Simulation summary

| formula | symmetry | system | functional | remark | result |
|---|---|---|---|---|---|
| Bi1 Nb1 O4 | P-1 | Au incorporated on the Nb sublattice (Au<sub>Nb</sub>) (site 1 of 2), substituted fraction x = 1/4 | r²SCAN | - | lattice constant a 5.574 angstrom; b-axis length 7.654 angstrom; lattice parameter c 7.801 angstrom; ⟨d<sub>NN</sub>⟩ (dopant site, 6-fold coordination) 1.996 angstrom; volumetric strain based on volume per atom -1.554 % |
| H4 La2 Po1 | R-3m | I incorporated on the Po sublattice (I<sub>Po</sub>), substituted fraction x = 1/4 | r²SCAN | - | lattice constant a 4.128 angstrom; lattice parameter c 24.58 angstrom; ⟨d<sub>NN</sub>⟩ (dopant site, 14-fold coordination) 3.419 angstrom; volumetric strain based on volume per atom 0.077 % |
| Ag7 Pd2 | P-31m | - | r²SCAN | - | lattice constant a 4.982 angstrom; lattice parameter c 6.965 angstrom |
| Mg1 O3 V1 | Cmcm | As incorporated on the O sublattice (As<sub>O</sub>) (4-fold site), substituted fraction x = 1/18 | r²SCAN | - | lattice constant a 5.332 angstrom; b-axis length 9.935 angstrom; lattice parameter c 5.265 angstrom; ⟨d<sub>NN</sub>⟩ (dopant site, 4-fold coordination) 2.511 angstrom; volumetric strain based on volume per atom 0.158 % |
| Al8 As3 P5 | Cm | - | r²SCAN | - | lattice constant a 12.88 angstrom; b-axis length 7.835 angstrom; lattice parameter c 6.786 angstrom; angle β between the conventional lattice vectors a and c 90.00 degrees |
| Pd1 V2 | P4/nmm | - | r²SCAN | - | lattice constant a 2.971 angstrom; lattice parameter c 9.384 angstrom; density 8.353 g/cm³; nearest-neighbor distance averaged over all atoms 2.569 angstrom; minimum distance between any two atoms 2.553 angstrom |
| M-YTaO4 | C2/c | Lu substituting for Y, 1 in 4 | r²SCAN | - | lattice constant a 6.973 angstrom; b-axis length 10.93 angstrom; lattice parameter c 5.052 angstrom; ⟨d<sub>NN</sub>⟩ (dopant site, 8-fold coordination) 2.333 angstrom; volumetric strain based on volume per atom -0.884 % |
| C2 Cr1 O6 Rb1 | R-3 | - | r²SCAN | - | lattice constant a 4.796 angstrom; lattice parameter c 19.26 angstrom |
| As1 Sc2 Te1 | R-3m | Se incorporated on the Te sublattice (Se<sub>Te</sub>), substituted fraction x = 1/7 | r²SCAN | - | lattice constant a 3.967 angstrom; lattice parameter c 19.89 angstrom; ⟨d<sub>NN</sub>⟩ (dopant site, 6-fold coordination) 2.876 angstrom; volumetric strain based on volume per atom -1.443 % |
| Ba3Au2Zn2P4 | P-3m1 | - | r²SCAN | - | lattice constant a 4.322 angstrom; lattice parameter c 16.55 angstrom |
| Co1 Hf1 In1 Ni1 | F-43m | - | r²SCAN | - | lattice constant a 6.258 angstrom |
| Sc3Ru2In3 | P31m | - | r²SCAN | - | lattice constant a 7.415 angstrom; lattice parameter c 3.314 angstrom |
| Pt2Si3 | P63/mmc | Ti substituting for Si (4-fold site), 1 in 18 | r²SCAN | - | lattice constant a 3.928 angstrom; lattice parameter c 12.01 angstrom; ⟨d<sub>NN</sub>⟩ (dopant site, 4-fold coordination) 2.502 angstrom; volumetric strain based on volume per atom 0.857 % |
| Ca9 O2 Sn3 | P-3m1 | Mg incorporated on the Ca sublattice (Mg<sub>Ca</sub>) (14-fold site), substituted fraction x = 1/18 | r²SCAN | - | lattice constant a 6.874 angstrom; lattice parameter c 8.413 angstrom; ⟨d<sub>NN</sub>⟩ (dopant site, 2-fold coordination) 2.283 angstrom; volumetric strain based on volume per atom -1.452 % |
| Be4 Se1 Te3 | P-4m2 | As incorporated on the Se sublattice (As<sub>Se</sub>), substituted fraction x = 1/8 | r²SCAN | - | lattice constant a 3.917 angstrom; lattice parameter c 11.05 angstrom; ⟨d<sub>NN</sub>⟩ (dopant site, 4-fold coordination) 2.248 angstrom; volumetric strain based on volume per atom -0.158 % |
| Se2 Te4 Zr3 | P-3m1 | Cl incorporated on the Se sublattice (Cl<sub>Se</sub>), substituted fraction x = 1/8 | r²SCAN+D3(BJ) | - | lattice constant a 3.899 angstrom; lattice parameter c 19.75 angstrom; ⟨d<sub>NN</sub>⟩ (dopant site, 3-fold coordination) 2.747 angstrom; volumetric strain based on volume per atom -0.279 % |
| As1 P1 Sc2 | R-3m | - | r²SCAN | - | lattice constant a 3.813 angstrom; lattice parameter c 18.71 angstrom |
| Al5 Ba2 Sn1 Sr3 | P-6m2 | Cd incorporated on the Al sublattice (Cd<sub>Al</sub>) (3-fold site), substituted fraction x = 1/20 | r²SCAN | - | lattice constant a 5.934 angstrom; lattice parameter c 10.96 angstrom; ⟨d<sub>NN</sub>⟩ (dopant site, 3-fold coordination) 2.787 angstrom; volumetric strain based on volume per atom 0.456 % |
| stannite-type Cu<sub>2</sub>ZnGeSe<sub>4</sub> | - | Nb incorporated on the Cu sublattice (Nb<sub>Cu</sub>), substituted fraction x = 1/8 | r²SCAN | - | lattice constant a 5.634 angstrom; lattice parameter c 11.36 angstrom; ⟨d<sub>NN</sub>⟩ (dopant site, 4-fold coordination) 2.473 angstrom; volumetric strain based on volume per atom 3.566 % |
| Ca1 Ni3 Si2 | P6/mmm | - | r²SCAN | - | lattice constant a 5.169 angstrom; lattice parameter c 3.575 angstrom |
| Cd2 Hg3 Te8 Zn3 | P-4 | - | r²SCAN | - | lattice constant a 6.433 angstrom; lattice parameter c 12.64 angstrom |
| As2 Cu1 Hf6 | P-62m | - | r²SCAN | - | lattice constant a 7.363 angstrom; lattice parameter c 3.629 angstrom; density 12.52 g/cm³; nearest-neighbor distance averaged over all atoms 2.731 angstrom; minimum distance between any two atoms 2.584 angstrom |
| CsCaHF2 | P4/mmm | Ba substituting for Cs, 1 in 8 | r²SCAN | - | lattice constant a 4.520 angstrom; lattice parameter c 4.523 angstrom; ⟨d<sub>NN</sub>⟩ (dopant site, 12-fold coordination) 3.005 angstrom; volumetric strain based on volume per atom -0.955 % |
| InMnF3 | Ama2 | - | GGA-PBEsol | not the ground state | lattice constant a 4.060 angstrom; b-axis length 13.47 angstrom; lattice parameter c 6.582 angstrom; density 4.184 g/cm³; nearest-neighbor distance averaged over all atoms 2.056 angstrom; minimum distance between any two atoms 1.955 angstrom |